Simulation summary

PBEsol gives Cd2In3GaO8 (R-3m) an a of 6.457 angstrom and a c-axis lattice parameter of 15.47 angstrom.
LDA gives hexagonal InGa₂P₃ (No. 186) a calculated largest gap near EF of 0.712 eV and a calculated E_gap (HOMO-LUMO) of 0.712 eV.
PBE gives Cu2AgTaS2Te2 (P2) (remark: doubtful) a CBM effective mass of 1.14 m_0.
MACE-MPA-0+D3(BJ) (machine-learned potential) gives a Fe atom occupying a W lattice site (Fe_W) in trigonal WMoS₂Se₂ (No. 164) (1 in 6) a substitution energy E_sub of 1.56 eV.